Simulation summary

| Formula | System | Method | Remark | Result |
|---|---|---|---|---|
| otherwise hydrogen-terminated Si(110) surface | reaction AsH3(g) → AsH2* + H* (dissociative adsorption) at two top atoms that surface each other across a trough (bare Si and bare Si), periodic surface cell, 1.25 nm² | r2SCAN+rVV10 | not checked against measurements | adsorption energy before reaction (negative if bound) -0.23 eV; reaction energy (from the separated reactants to the product) -2.64 eV |
| otherwise hydrogen-terminated Ge(001) 2x1 surface | reaction B(CH3)3(g) → B(CH3)2* + CH3* (dissociative adsorption) at the two atoms of one dimer (bare Ge and bare Ge), periodic surface cell, 2.56 nm² | rev-vdW-DF2//r2SCAN+rVV10 | not checked against measurements | adsorption energy before reaction (negative if bound) -0.37 eV; reaction energy (from the separated reactants to the product) -1.02 eV |
| α-cristobalite SiO2 cut along the (101) plane and hydroxylated to 4.9 Q³ Si–OH groups per nm² | etch step (*O)3Si(NH2) + HCl(g) → (*O)3SiCl + NH3(g) (HCl replacing NH2), supercell cross-section 1.63 nm² | rev-vdW-DF2//r2SCAN+rVV10 | not checked against measurements; a lower adsorbed state, with the proton already passed, may exist | adsorption energy before reaction (negative if bound) -0.47 eV |
| unmodified (-111) face of monoclinic-phase HfO2 | etch step COF2(g) → COF (on 1 Hf and 1 O) + F (on 1 Hf) (COF2 breaking its C-F bond), 1.31 nm^2 surface supercell | r2SCAN+rVV10 | not checked against measurements | adsorption energy before reaction (negative if bound) -0.85 eV; reaction energy (from the separated reactants to the product) -3.14 eV |
| H-covered AlN(0001) surface | reaction Mg(C5H5)2(g) + H* → MgC5H5* + C5H6(g) (exchange with a surface group; the molecule's C atom bonds to the surface group's H atom, and the rest of the molecule stays on the surface) at a surface Al atom, fractional H surface coverage 0.75, slab supercell with 1.00 nm² surface area per side | rev-vdW-DF2//r2SCAN+rVV10 | not checked against measurements | adsorption energy before reaction (negative if bound) -1.57 eV |
| vicinal 4H-SiC(0001) surface with bilayer steps and H termination | reaction CH3(g) + H* → CH4(g) (abstraction by a radical) at a surface C atom at a step's edge, periodic surface cell, 2.62 nm² | r2SCAN+rVV10 | not checked against measurements | adsorption energy before reaction (negative if bound) -0.16 eV; reaction energy (from the separated reactants to the separated products) -0.26 eV; reaction energy (from the separated reactants to the adsorbed products, before desorption) -0.40 eV; desorption energy of the gaseous product 0.14 eV |
| clean 2×1 Si(001) with all top-layer sites occupied by germanium | reaction SiH2Cl2(g) → SiH2Cl* + Cl* (dissociative adsorption; the two halves go to facing atoms of two dimer rows) at whichever two nearby dimer atoms give the lowest path (bare Ge and bare Ge), periodic surface cell, 2.36 nm² | rev-vdW-DF2//r2SCAN+rVV10 | not checked against measurements | adsorption energy before reaction (negative if bound) -0.45 eV; reaction energy (from the separated reactants to the product) -0.98 eV; reaction energy (from the separated reactants to the product, at the best site found) -1.36 eV |
| β-Si3N4(10-10) bearing 4.5 NH2 groups and 4.5 NH groups per nm² | reaction N-H* + Hf(NMe2)4 → N-Hf(NMe2)3* + HNMe2 (first ligand exchange), periodic surface cell, 1.32 nm² | HSE06-D3(BJ)//r2SCAN+rVV10 | not checked against measurements | adsorption energy before reaction (negative if bound) -1.17 eV; reaction energy (from the separated reactants to the separated products) -0.92 eV; reaction energy (from the separated reactants to the separated products, at the best site found) -1.22 eV; reaction energy (from the separated reactants to the adsorbed products, before desorption) -1.72 eV; desorption energy of the gaseous product 0.80 eV |
| β-ZrF4(100) decorated with a single ZrF4 unit | ligand transfer F* + SiCl2(CH3)2 → Cl* + SiFCl(CH3)2, which hands Cl to the added Zr atom (originally bonded to 6 F), 1.54 nm^2 surface supercell | r2SCAN+rVV10 | not checked against measurements | adsorption energy before reaction (negative if bound) -0.68 eV; reaction energy (from the separated reactants to the separated products) -0.02 eV; reaction energy (from the separated reactants to the adsorbed products, before desorption) -0.93 eV; desorption energy of the gaseous product 0.91 eV; reaction energy (from the separated reactants to the separated products, in the surface's lowest form found) -0.20 eV |
| H-passivated Si0.75Ge0.25(001)-2×1, except at the reaction site | reaction Si2H6(g) → SiH3* + SiH3* (dissociative adsorption) at the two atoms of one dimer (bare Si and bare Si), periodic surface cell, 2.41 nm² | RPBE//r2SCAN+rVV10 | not checked against measurements; one random arrangement of the alloy | adsorption energy before reaction (negative if bound) 0.15 eV; reaction energy (from the separated reactants to the product) -1.89 eV |
| clean Ga-adatom GaN(000-1)-(2×2) surface | reaction N2H4(g) → NH2* + NH2* (dissociative adsorption; NH2 goes to the N rest atom and NH2 to the Ga adatom) at an adatom and the nearest rest atom (bare Ga and bare N), periodic surface cell, 1.05 nm² | HSE06-D3(BJ)//r2SCAN+rVV10 | not checked against measurements | adsorption energy before reaction (negative if bound) -1.90 eV; reaction energy (from the separated reactants to the product) -3.05 eV |